Calculations on (cyclopentadienyl)tris(dimethylamido)hafnium adsorbed on a full inhibitor layer of pyrrole (bound by pyrrole + OH* → C4H4N* + H2O; 3.3 per nm²) on a-HfO2 with a surface OH coverage of 6.7 per nm² (1.19 nm² periodic slab model) with HSE06-D3(BJ)//r²SCAN+rVV10 (remark: not checked against measurements; one patch of a glass that a learned potential made) yield a molecular adsorption energy (negative if bound) of -1.11 eV. With rev-vdW-DF2, we obtain for a 5-atom Ti cluster on monolayer WS2 (unreacted with the surface) (remark: the same calculation in r2SCAN+rVV10 missed its lab check; rests on an intact structure that is metastable against reacting with the surface) an energy of the heaped or upright form less the flat-lying form of 0.11 eV. Calculations on the gas-phase dissociative ionization e⁻ + GeH(OH) → GeH⁺ + OH + 2 e⁻ with ωB97M-V//ωB97X-D3(BJ) (remark: not checked against measurements) yield a thermodynamic threshold (T = 0 K) of 11.93 eV. Calculations on crystalline GaAs (F-43m) containing 6.25 N_As impurities per hundred As sites (1.4×10²¹ cm⁻³) (neutral dopants in a periodic supercell, undoped r2SCAN lattice parameters, without SOC) with HSE06 on r²SCAN geometries (remark: this method missed its lab check) yield a calculated dopant-induced band-gap change ΔEg between host-derived band edges of -0.674 eV. With transition-state theory on r²SCAN+rVV10, we obtain for the reaction SiH3CH3(g) → SiH3* + CH3* (dissociative adsorption; SiH3 goes to the Ge atom and CH3 to the Si atom) at neighbouring atoms of two dimers in one row (bare Si and bare Ge) on Si(001)-(2×1):H surface, apart from the reacting sites (2.36 nm² simulation cell) (remark: this method missed its lab check on barriers) a log rate (base 10, s⁻¹ per free site) with the gas at 1 Torr as the initial state, at 400 °C of -3.3, a log rate (base 10, s⁻¹ per free site) with the gas at 1 Torr as the initial state, at 600 °C of -2.1, a log rate (base 10, s⁻¹ per free site) with the gas at 1 Torr as the initial state, at 800 °C of -1.3, a log rate (base 10, s⁻¹ per free site) with the gas at 1 Torr as the initial state, at 1000 °C of -0.8, a log k (base 10, s⁻¹) referenced to the adsorbed state, T = 400 °C of 4.0 and a log k (base 10, s⁻¹) referenced to the adsorbed state, T = 600 °C of 5.9. With RPA@PBEsol//r²SCAN+rVV10, we obtain for H2S on the (101) surface of α-cristobalite SiO2 carrying 4.9 Si–CH3 groups per nm² (non-dissociative adsorption, θ = 0.61 nm⁻²) (remark: not checked against measurements) an electronic adsorption energy ΔE_ads, exothermic negative of -0.16 eV. With HSE06 hybrid DFT, we obtain for one N atom replacing one O atom in amorphous In-Zn oxide (In:Zn atomic ratio 2:1) (O site, first-shell In at 2.10, 2.18, 2.26 and 2.26 Å in the undefected cell) (remark: a learned potential made the glass; not checked against measurements, and a related check on crystals missed; a single hole may be bound too weakly; one site in one model) an effective electron correlation energy (U) of -0.66 eV. Calculations on the reaction IrCp(CO)2(g) + 1/2 H2(g) → Ir(s) + CpH(g) + 2 CO(g) with CCSD(T) with measured sublimation enthalpies yield a reaction enthalpy at 298 K of 0.96 eV. Calculations on Co on Si's site in diamond cubic Si (Fd-3m) (charge -2, spin 3/2, about Td symmetry, nucleus: Si with 4 Si at 2.35 to 2.36 Å, 7.71 Å from the atom with the most spin, mean of 12 alike) with r²SCAN on HSE06 geometries (remark: sensitive to the k-mesh) yield a Voronoi atomic spin population ρ of 0.007 electrons. Calculations on CH2CH* on Al/Ni-terminated NiAl(110) with RPBE//rev-vdW-DF2 (remark: the same calculation in rev-vdW-DF2 missed its lab check) yield a ΔE_form (ref. CH4(g) and H2(g)) of 3.17 eV. With rev-vdW-DF2//r²SCAN+rVV10, we obtain for the removal of one surface atom as AlI3(g) on Al(111) + 10.9 I/nm² (adsorbed on the bare surface) (in-plane supercell area: 0.83 nm2) (remark: not checked against measurements; a rebuilt layer, which a real surface needn't reach; an upper bound) an E_removal (easiest site found, any ligands from the surface) of 0.62 eV. Calculations on the gas-phase dissociative electron attachment e⁻ + SiEt3 → SiEt2 + C2H5⁻ with PBE0-D3(BJ)//ωB97X-D3(BJ) (remark: not checked against measurements) yield a thermodynamic threshold (T = 0 K) of 3.01 eV.